DFT results

RhBO3 (R-3c) by r2SCAN meta-GGA => magnetic moment 0.00 μB/atom
rhombohedral niobium sulfide (Nb4S9) (R3m) by r2SCAN+rVV10 (remark: the magnetic order is undecided) => magnetic moment 0.00 μB/atom
Zr4Co7Ga (R-3m) by r2SCAN meta-GGA (remark: the magnetic order is undecided) => magnetic moment 0.00 μB/atom
NaMgHf2AuB5 (P-3m1) by r2SCAN meta-GGA => magnetic moment 0.00 μB/atom
hexagonal thorium platinum germanide (ThPtGe) (P63/mmc) by r2SCAN meta-GGA => magnetic moment 0.00 μB/atom
Zr2Se3S3 (P21/m) by r2SCAN meta-GGA => magnetic moment 0.00 μB/atom
trigonal Na2C13(BH4) (P3) by r2SCAN+rVV10 => magnetic moment 0.00 μB/atom
monoclinic palladium selenide (Pd3Se8) (P21) by r2SCAN meta-GGA => magnetic moment 0.00 μB/atom
orthorhombic holmium copper aluminum silicide (Ho3Cu3AlSi2) (Cmc21) by r2SCAN meta-GGA (remark: 4f moments left out) => magnetic moment 0.00 μB/atom
hexagonal Hf3Ta2Si3N (P63/mcm) by r2SCAN meta-GGA => magnetic moment 0.00 μB/atom
tetragonal Cs2Zr9Ru12Al5Bi2 (P-4m2) by DFT (PBEsol) => magnetic moment 0.00 μB/atom
trigonal Hg-Al compound HgAl4 (P-3) by r2SCAN meta-GGA => magnetic moment 0.00 μB/atom
CaGaSiN3 (Cc) by r2SCAN meta-GGA => magnetic moment 0.00 μB/atom
monoclinic Ba6ZrTi4TaN12 (P21/m) by r2SCAN meta-GGA => magnetic moment 0.00 μB/atom
cubic C53O (F-43m) by HSE06 hybrid DFT => magnetic moment 0.00 μB/atom
CsNb2AsSe2 (P-6m2) by r2SCAN+rVV10 => magnetic moment 0.00 μB/atom
orthorhombic Ba-Cu-Ag compound Ba4Cu5Ag (Amm2) by r2SCAN meta-GGA => magnetic moment 0.00 μB/atom
monoclinic Mg3Mn(BF4)8 (P2/m) by r2SCAN+rVV10 (remark: the magnetic order is undecided) => magnetic moment 0.11 μB/atom
NdAlO3 (R-3c) by r2SCAN meta-GGA (remark: 4f moments left out) => magnetic moment 0.00 μB/atom
hexagonal Sc-Fe-Sn compound ScFe6Sn6 (P6/mmm) by r2SCAN meta-GGA => magnetic moment 0.00 μB/atom
hexagonal SrLaMnAlO6 (P63/mmc) by r2SCAN+rVV10 => magnetic moment 0.00 μB/atom
triclinic Al4Ge9SiO26 (P1) by r2SCAN+rVV10 => magnetic moment 0.00 μB/atom
CdZnS2 (Pna21) by r2SCAN meta-GGA => magnetic moment 0.00 μB/atom
WTe2S2O15 (Cc) by r2SCAN+D4 => magnetic moment 0.00 μB/atom
trigonal scandium indium zirconium nitride (Sc3InZr2N6) (P-3m1) by r2SCAN meta-GGA => magnetic moment 0.00 μB/atom
hexagonal strontium zinc germanide (SrZnGe) (P63/mmc) by r2SCAN meta-GGA => magnetic moment 0.00 μB/atom
orthorhombic hafnium zirconium oxide (Hf2ZrO6) (Pca21) by r2SCAN meta-GGA => magnetic moment 0.00 μB/atom
Na8Mg2In4SnGeTeSe4S11 (P1) by r2SCAN meta-GGA => magnetic moment 0.00 μB/atom
tetragonal tantalum niobium palladium selenide (Ta6NbPdSe) (P4/nmm) by r2SCAN+rVV10 => magnetic moment 0.00 μB/atom
KSc24B12Sb6N15 (P-31m) by DFT (PBEsol) => magnetic moment 0.00 μB/atom
monoclinic Ag2Nb3O7F3 (P21) by r2SCAN+rVV10 => magnetic moment 0.00 μB/atom
trigonal NaSr2CrO4(SO4)(OH) (P3121) by DFT (PBEsol) => magnetic moment 0.00 μB/atom